trigonal SmFeN2 [P3_121] by r2SCAN (remark: 4f levels left out) => computed least direct gap 1.47 eV
Yb2ScSi2 [P4/mbm] by r2SCAN (remark: the magnetic order is undecided) => largest atomic moment 0.23 μB, magnetisation 0.00 T, size of the spin polarisation at Fermi level 0.0 %, lead of parallel spins over the best other order -2 meV per magnetic atom
rhombohedral Si2P3H5 [R3] by r2SCAN => formation energy -0.04 eV per atom
hexagonal In2ThF6 [P-62m] by HSE06 => formation energy -3.11 eV per atom
Mn(OH)3·H2O [Pc] by r²SCAN+rVV10 => volume 7.0 Å³ per atom
ScPtBi [F-43m] by r²SCAN+D4 => formation energy -1.06 eV per atom
hexagonal TaVC2 [P6_3/mmc] by r2SCAN => formation energy -0.57 eV per atom
SrRhF6 [R-3m] by r2SCAN => computed band gap 0.37 eV
Cs2GdGaO4 [I-4] by r2SCAN => volume 21.0 Å³ per atom
trigonal TlYS2 [P-3m1] by r2SCAN => formation energy -1.69 eV per atom
orthorhombic RbPt4Sb2 [Cmmm] by r2SCAN => formation energy -0.39 eV per atom
trigonal Mg2MnNCl3 [P3m1] by r2SCAN => formation energy -1.52 eV per atom
tetragonal Cs2MgH4 [I4/mmm] by r²SCAN+rVV10 => formation energy -0.36 eV per atom
double perovskite Ba2YSbO6 [Fm-3m] by G0W0 with the Bethe-Salpeter equation (from r²SCAN) => computed optical gap by G0W0 and the Bethe-Salpeter equation 5.82 eV, energy of the lowest direct exciton by G0W0 and the Bethe-Salpeter equation 5.82 eV, computed binding energy of the exciton that the optical gap counts 0.51 eV
hexagonal Cs2Ni3Sn7 [P6/mmm] by r2SCAN => density 5.68 g/cm³, energy above competing phases 68 meV/atom, cohesive energy 3.37 eV/atom, states at Fermi level 0.72 per eV per atom
orthorhombic Cs3Au3Sb2 [Cmcm] by r2SCAN => formation energy -0.58 eV per atom
cubic BaAlBO4 [F-43m] by r2SCAN => net magnetic moment 0.00 μB per atom
hexagonal ErPtSi [P-62m] by PBE => density 11.98 g/cm³, energy above competing phases 99 meV/atom, states at Fermi level 0.41 per eV per atom
rhombohedral CoPdF6 [R-3] by r²SCAN+U => formation energy -1.84 eV per atom
9R-barium germanate [R-3m] by r2SCAN => volume 13.1 Å³ per atom
monoclinic Na2ScSbS4 [P2/m] by r2SCAN => formation energy -1.38 eV per atom
monoclinic Cr2VMoO8 [Cm] by r²SCAN+U => formation energy -2.23 eV per atom
hexagonal TaV2C2 [P6_3/mmc] by r2SCAN => formation energy -0.51 eV per atom
monoclinic NaCaSbO4 [P2/m], compare: mixture by LDA against the same mixture => energy in LDA above the mixture of its competing phases 4 meV per atom
monoclinic Mn6FePtGe [Pm] by r2SCAN => net magnetic moment 0.43 μB per atom
orthorhombic MgMn2(BO3)2 [P2_12_12] by r2SCAN => formation energy -2.46 eV per atom
LiNi2O4 [Imma] by r2SCAN => largest atomic moment 0.82 μB, magnetisation 0.18 T, lead of parallel spins over the best other order 2 meV per magnetic atom
ScBeAl2 [Cmcm] by r2SCAN => density 2.86 g/cm³, energy above competing phases 125 meV/atom, cohesive energy 4.06 eV/atom, states at Fermi level 0.64 per eV per atom
tetragonal LiHgPO4 [P-42_1m] by r²SCAN+rVV10 => density 5.95 g/cm³, energy above competing phases -4 meV/atom, cohesive energy 4.45 eV/atom
Rh2TeBr5 [C2/m] by an optimally tuned hybrid (PBE-based) => tuned share of exact exchange at short range 34.4 %, spread of the Wannier function that it's tuned on 1.77 Å²
monoclinic K6LaSb3 [C2/m] by r²SCAN+rVV10 => density 2.98 g/cm³, cohesive energy 2.52 eV/atom
monoclinic Li3Fe(PO4)2 [C2/m] by r²SCAN+U+V => mean U by linear response in r2SCAN 5.61 eV, mean V to the ligands by linear response in r2SCAN 1.16 eV